DFT results

| formula | symmetry | functional | remark | result |
|---|---|---|---|---|
| F₅HgK₂Rb | C2/c, no. 15 | r2SCAN+rVV10 | - | theoretical lowest direct bandgap 2.42 eV |
| CsNbS₄Tl₂ | I4̄2m, no. 121 | HSE06 | - | theoretical lowest direct bandgap 3.17 eV; bandgap calculated with spin–orbit coupling (SOC) 3.05 eV |
| Cu₂F₉Rb₆ | Cm, no. 8 | PBE | - | theoretical lowest direct bandgap 1.39 eV |
| Al(OH)F₂·H₂O | C2/m, no. 12 | r2SCAN+rVV10 | - | theoretical lowest direct bandgap 6.57 eV |
| HgCrO4 | Cmcm | r2SCAN+U | - | theoretical lowest direct bandgap 1.75 eV |
| K₂N₂Si | Ibam, no. 72 | HSE06 | - | theoretical lowest direct bandgap 3.74 eV |
| Br₄Tl₂Zn | Pnma, no. 62 | r2SCAN+rVV10 | - | theoretical lowest direct bandgap 4.02 eV |
| KPPb | P6₃mc, no. 186 | HSE06 | - | theoretical lowest direct bandgap 1.03 eV |
| half-Heusler NiSbSc | F4̄3m, no. 216 | HSE06 | - | theoretical lowest direct bandgap 1.55 eV |
| Ac₇Cl₂₅K₄ | Pm, no. 6 | HSEsol | - | theoretical lowest direct bandgap 5.95 eV; bandgap calculated with spin–orbit coupling (SOC) 5.83 eV; energy relative to the most stable decomposition products 17 meV atom⁻¹ |
| TlPrHgTe3 | Cmcm | HSE06 | 4f levels left out | theoretical lowest direct bandgap 1.74 eV |
| RhVO4 | Pmmn | HSE06 | - | theoretical lowest direct bandgap 1.12 eV |